compound; symmetry; theory; energy of formation [eV/atom]
Pt4PdZr; Cmcm; r2SCAN; -0.76
Hg3K2Br8; C2/m; r2SCAN+rVV10; -0.96
CsRbK2Sb2O5; Cm; r2SCAN; -1.64
Sn2PdBa8; C2/m; r2SCAN; -0.47
W3FeCeO12; P-1; r2SCAN+U; -2.42
PaCs2Cl7; C2/c; r2SCAN+rVV10; -2.31
AlCuIrMg3Y3; P-6; r2SCAN; -0.43
FeW2V5; I4/mmm; r2SCAN; -0.05
Sr4LaMn5O13; Pm; r2SCAN+U; -2.70
PmCaKBr6; P-31c; r2SCAN+rVV10; -2.16
In2Au4Pd; Cmmm; r2SCAN; -0.24
RuYLa; P-62m; r2SCAN; -0.21